First-principles data

| compound | space group | case | functional | remark | solute-vacancy binding energy (positive if they attract) [eV] |
|---|---|---|---|---|---|
| Nb2N | P-31m | Mn migration by the vacancy mechanism, on Nb's site, paired with a vacancy of Nb | optB86b-vdW on r2SCAN geometries | not checked against measurements | 0.28 |
| IrSi (iridium silicide) | Pnma | Ti diffusion by exchange with a vacancy, Ir sublattice, paired with V_Ir, lattice parameters b < a < c | PBEsol on r2SCAN geometries | not checked against measurements | 0.24 |